First-principles data

Formula; Space group; Case; Theory; Remark; Result
mcbirneyite (Cu3O8V2); -; Mo_V, 1 in 4; r2SCAN+rVV10; -; "total magnetization of the cell 5 Bohr magnetons; largest atomic spin magnetic moment 0.638 Bohr magnetons"
Cd2MgO4Zn; P1; neutral Vac_Mg, 32-atom cell; LDA; -; "total magnetization of the cell 1.997 Bohr magnetons; largest atomic spin magnetic moment 0.420 Bohr magnetons"
HNi2; P-3m1; neutral Vac_Ni, 27-atom cell; OFR2; doubtful; total magnetization of the cell 3.333 Bohr magnetons
Cs2GeI4; I4/mmm; neutral Vac_Ge, 35-atom cell; r²SCAN; doubtful: the moment doesn't fit the electron count, so bands are partly filled on this k-mesh; "total magnetization of the cell 1.485 Bohr magnetons; largest atomic spin magnetic moment 0.098 Bohr magnetons"
Fe2P2O7; P21/c; neutral O vacancy (site 1 of 4), 44-atom cell; r2SCAN+rVV10; -; "total magnetization of the cell 32 Bohr magnetons; largest atomic spin magnetic moment 3.580 Bohr magnetons"
CaFeGaO4; Cmcm; neutral Li interstitial, 28-atom cell; r2SCAN+rVV10; doubtful; "total magnetization of the cell 0.420 Bohr magnetons; largest atomic spin magnetic moment 3.813 Bohr magnetons"
KO8S2V; R-3; neutral S_i, 36-atom cell; r²SCAN; -; "total magnetization of the cell 6 Bohr magnetons; largest atomic spin magnetic moment 1.664 Bohr magnetons"
Ca3CoO6Sc; R-3c; Ni_Co, 1 in 4; LDA; -; "total magnetization of the cell 1 Bohr magnetons; largest atomic spin magnetic moment 0.696 Bohr magnetons"
Ba2SrWO6; C2/m; P substituting for O (5-fold site), 1 in 24; r²SCAN; -; "total magnetization of the cell 1 Bohr magnetons; largest atomic spin magnetic moment 0.493 Bohr magnetons"
ε-FeSi; P213; Ir substituting for Si, 25% Ir; LDA; doubtful: the moment doesn't fit the electron count, so bands are partly filled on this k-mesh; "total magnetization of the cell 5.412 Bohr magnetons; largest atomic spin magnetic moment 1.356 Bohr magnetons"
Cd3Mg2SSe4; Imm2; neutral Vac_Cd (next to 1 S and 3 Se), 30-atom cell; optB88-vdW; doubtful: the moment doesn't fit the electron count, so bands are partly filled on this k-mesh; "total magnetization of the cell 1.554 Bohr magnetons; largest atomic spin magnetic moment 0.236 Bohr magnetons"
zincblende GaP; F-43m; Se_Ga, 6.25% Se; LDA; -; "total magnetization of the cell 1 Bohr magnetons; largest atomic spin magnetic moment 0.169 Bohr magnetons"